[r²SCAN+rVV10] one nickel atom on an unsupported 1T-TiS2 monolayer with two sulfur vacancies, one on each side, at the closest possible distance, in the ground-state configuration: distance from the sheet's mid-plane = 1.30 Å, Bader charge of Ni = 0.16 e, shortest Ni-S distance = 2.07 Å, shortest Ni-Ti distance = 2.52 Å